First-principles data

With r2SCAN-D4/SMD//B3LYP-D4 with no outer waters, we obtain for the aqueous conversion of [Mn(C6H4N3)(H2O)5]⁺ (octahedral, sextet, ligand bound by 1 ring N) to [Mn(C6H4N3)(H2O)4]⁺ (trigonal bipyramidal, sextet, ligand bound by 1 ring N) (balanced by liquid water; ligand, in any protonation state: benzotriazole) (remark: not checked against measurements; a structure keeps a stray imaginary mode) a Gibbs energy change under standard-state conditions at 25 °C of 14.7 kJ mol⁻¹.
Calculations on Ag solute at the Σ5(310)[001] STGB in fcc Rh (Rh-site substitution, d = 0.6 Å from the GB plane, GB area per solute 0.91 nm²) with DFT (r2SCAN) (remark: this method missed its lab check) yield an energy of the segregated solute minus that of the solute on a substitutional site in bulk Rh of -0.29 eV.